hexagonal Ti (titanium) (space group P6_3/mmc), P hopping between interstitial positions by RPBE on rescaled r2SCAN geometries (remark: not checked against measurements; reaching this path from the most stable site may cost more) -> activation energy for migration in the (001) plane neglecting zero-point energy 0.76 eV, E_m in the (001) plane (incl. r2SCAN ZPE) 0.74 eV
tetragonal TiAl (titanium monoaluminide) (space group P4/mmm), Ar hopping between interstitial positions by RPBE on rescaled r2SCAN geometries (remark: not checked against measurements; run without spin, though r2SCAN would give the crystal moments; reaching this path from the most stable site may cost more) -> activation energy for migration in the (001) plane neglecting zero-point energy 1.01 eV, E_m in the (001) plane (incl. r2SCAN ZPE) 0.99 eV
hexagonal NbB2 (niobium diboride) (space group P6/mmm), F hopping between interstitial positions by r2SCAN+rVV10 on rescaled r2SCAN geometries (remark: not checked against measurements; the real crystal is probably full of vacancies, unlike this ideal one) -> activation energy for migration in the (001) plane neglecting zero-point energy 0.43 eV, E_m in the (001) plane (incl. r2SCAN ZPE) 0.41 eV